Simulation summary

HISS run on AgCu (P4/nmm) finished: density of states within about 0.2 eV of the Fermi level = 0.219 states/eV per atom
HSE06 run on BaSrPtZn (R3m), (11-20) surface, 6.7 Å film finished: density of states within about 0.2 eV of the Fermi level = 0.549 states/eV per atom
HSE06 run on V7Co (I4/mmm), (100) surface, 10.3 Å film finished: density of states within about 0.2 eV of the Fermi level = 0.638 states/eV per atom
r2SCAN+SOC run on TaTi4C5 (I4/m) finished: density of states within about 0.2 eV of the Fermi level = 0.200 states/eV per atom
LDA run on Au8Ag3Al2 (Cmmm), (010) surface, film 22.4 angstroms in thickness finished: density of states within about 0.2 eV of the Fermi level = 0.310 states/eV per atom
HSE06 run on CoNi2 (C2/c), (110) surface, film 10.6 angstroms in thickness finished: density of states within about 0.2 eV of the Fermi level = 0.213 states/eV per atom, spin polarisation near the Fermi level = -12.20 %, largest spin moment on one atom = 2.167 μB
r²SCAN run on Cr2CoB2 (P4/mbm), (101) surface, film 6.5 angstroms in thickness finished: density of states within about 0.2 eV of the Fermi level = 0.571 states/eV per atom, spin polarisation near the Fermi level = 39.77 %, largest spin moment on one atom = 3.113 μB
r²SCAN run on TaPd2, (001) film, about 12 Å thick, with Ag for the outermost Pd finished: density of states within about 0.2 eV of the Fermi level = 0.996 states/eV per atom
r2SCAN+D4 run on Sr2Ca (I4/mmm), (110) surface, film 5.8 angstroms in thickness finished: density of states within about 0.2 eV of the Fermi level = 1.153 states/eV per atom
LDA run on HfSTe (P21/m) finished: density of states within about 0.2 eV of the Fermi level = 0.117 states/eV per atom
r²SCAN run on Ti5Zn2Al (I4/mmm), (100) surface, film 5.9 angstroms in thickness finished: density of states within about 0.2 eV of the Fermi level = 1.318 states/eV per atom
r²SCAN run on eta-AuSn4 (Ccce), (001) surface, film 9.8 angstroms in thickness (remark: doubtful) finished: density of states within about 0.2 eV of the Fermi level = 0.398 states/eV per atom
PBEsol run on Mo2Si3Ge (Amm2) finished: density of states within about 0.2 eV of the Fermi level = 0.099 states/eV per atom
HSE06 run on RuRh2Co2Al5 (Cm), (010) surface, film 6.2 angstroms in thickness finished: density of states within about 0.2 eV of the Fermi level = 0.304 states/eV per atom
PBEsol run on Au8CuGe2 (C2/m), (010) surface, film 5.3 angstroms in thickness finished: density of states within about 0.2 eV of the Fermi level = 0.303 states/eV per atom
MS1 run on NbCo4Al5 (P4/mmm), (110) surface, 4.0 Å film (remark: doubtful) finished: density of states within about 0.2 eV of the Fermi level = 0.792 states/eV per atom